r²SCAN predicts that F incorporated on the O sublattice next to La incorporated on the Zr sublattice in HZO (HfZrO<sub>4</sub>) [Pc] (0 charge state, polar o-phase, Hf and Zr ordered on alternate (001) planes, O site with O–Zr = 2.04–2.16 Å (×2) and O–Hf = 2.13 Å (×1)) (remark: such values missed their lab check) has a defect-induced change in the 1s binding energy of one oxygen atom 3.1 Å from the center of the defect (initial-state model, relative to the perfect crystal) of -0.29 eV, a defect-induced change in the 1s binding energy of one oxygen atom 3.2 Å from the center of the defect (initial-state model, relative to the perfect crystal) of 0.03 eV, a defect-induced change in the 1s binding energy of one oxygen atom 3.3 Å from the center of the defect (initial-state model, relative to the perfect crystal) of 0.02 eV, a defect-induced change in the 1s binding energy of one oxygen atom 3.4 Å from the center of the defect (initial-state model, relative to the perfect crystal) of -0.03 eV, a defect-induced change in the 1s binding energy of one oxygen atom 3.5 Å from the center of the defect (initial-state model, relative to the perfect crystal) of -0.14 eV and a defect-induced change in the 1s binding energy of one oxygen atom 4.7 Å from the center of the defect (initial-state model, relative to the perfect crystal) of 0.20 eV.

r²SCAN predicts that N incorporated on the O sublattice next to Ti incorporated on the Hf sublattice in monoclinic hafnia (+3 charge state, on the oxygen site with 3 hafnium neighbors between 2.04 and 2.14 Å) (remark: such values missed their lab check) has an O 1s BE shift vs. defect-free bulk in the initial-state approximation (single atom 3.2 Å from the defect centre, higher-valued of 2 environments at this distance) of 0.90 eV, an O 1s BE(defective) − BE(pristine), initial state only, 2-atom mean for the lower-valued of 2 kinds of site at 3.4 Å from the defect centre of 0.59 eV, an O 1s BE shift vs. defect-free bulk in the initial-state approximation (single atom 3.4 Å from the defect centre, higher-valued of 2 environments at this distance) of 0.71 eV and a defect-induced change in the 1s binding energy of one oxygen atom 4.2 Å from the center of the defect (initial-state model, relative to the perfect crystal) of 0.96 eV.

r²SCAN predicts that Bi incorporated on the La sublattice in hexagonal lanthana [P-3m1] (+2 charge state, on the oxygen site with 4 lanthanum neighbors between 2.37 and 2.45 Å) (remark: such values missed their lab check) has a defect-induced change in the 1s binding energy of one oxygen atom 1.6 Å from the center of the defect (initial-state model, relative to the perfect crystal) of -0.10 eV, an initial-state O 1s core-level binding-energy shift relative to the perfect crystal, averaged over 3 atoms 2.2 Å from the defect center of 0.97 eV, an O 1s BE(defective) − BE(pristine), initial state only, 3-atom mean for the lower-valued of 2 kinds of site at 3.8 Å from the defect centre of 0.03 eV, an initial-state O 1s core-level binding energy shift relative to the pristine crystal, averaged over 3 atoms at 3.8 Å from the defect center (higher value of 2 inequivalent site types at that distance) of 1.09 eV and a defect-induced change in the 1s binding energy of one oxygen atom 5.7 Å from the center of the defect (initial-state model, relative to the perfect crystal) of 0.03 eV.

r²SCAN predicts that C incorporated on the O sublattice next to Hf incorporated on the Al sublattice in alpha-aluminum oxide [R-3c] (net charge +1 e) (remark: such values missed their lab check) has a defect-induced change in the 1s binding energy of one oxygen atom 2.1 Å from the center of the defect (initial-state model, relative to the perfect crystal) of 0.17 eV, a defect-induced change in the 1s binding energy of one oxygen atom 2.2 Å from the center of the defect (initial-state model, relative to the perfect crystal) of 0.53 eV, a defect-induced change in the 1s binding energy of one oxygen atom 2.3 Å from the center of the defect (initial-state model, relative to the perfect crystal) of 0.59 eV, a defect-induced change in the 1s binding energy of one oxygen atom 2.4 Å from the center of the defect (initial-state model, relative to the perfect crystal) of 0.75 eV, a defect-induced change in the 1s binding energy of one oxygen atom 2.5 Å from the center of the defect (initial-state model, relative to the perfect crystal) of 1.81 eV and a defect-induced change in the 1s binding energy of one oxygen atom 2.9 Å from the center of the defect (initial-state model, relative to the perfect crystal) of 0.22 eV.

r²SCAN predicts that N on O's site next to a vacancy of O in rhombohedral LaAlO3 [R-3c] (charge +1) (remark: such values missed their lab check) has a defect-induced change in the 1s binding energy of one oxygen atom 2.3 Å from the center of the defect (initial-state model, relative to the perfect crystal) of 0.25 eV, a defect-induced change in the 1s binding energy of one oxygen atom 2.4 Å from the center of the defect (initial-state model, relative to the perfect crystal) of 0.19 eV, an oxygen 1s initial-state core-level shift (CLS) in binding energy with respect to the pristine crystal, for the one atom with the lower value among 2 inequivalent types 2.9 Å from the center of the defect of 0.32 eV, an O 1s BE shift vs. defect-free bulk in the initial-state approximation (single atom 2.9 Å from the defect centre, higher-valued of 2 environments at this distance) of 0.41 eV, a defect-induced change in the 1s binding energy of one oxygen atom 3.0 Å from the center of the defect (initial-state model, relative to the perfect crystal) of -0.03 eV and a defect-induced change in the 1s binding energy of one oxygen atom 3.2 Å from the center of the defect (initial-state model, relative to the perfect crystal) of 0.33 eV.

r²SCAN gives Li incorporated on the Ga sublattice next to Li incorporated on the Ga sublattice in beta-gallium(III) oxide [C2/m] (0 charge state, on the gallium site with 4 oxygen neighbors between 1.84 and 1.87 Å) (remark: such values missed their lab check) an initial-state O 1s core-level binding-energy shift relative to the perfect crystal, averaged over 4 atoms 1.8 Å from the defect center of 2.54 eV, an initial-state O 1s core-level binding-energy shift relative to the perfect crystal, averaged over 2 atoms 2.2 Å from the defect center of -0.97 eV and an initial-state O 1s core-level binding-energy shift relative to the perfect crystal, averaged over 2 atoms 3.6 Å from the defect center of -1.28 eV.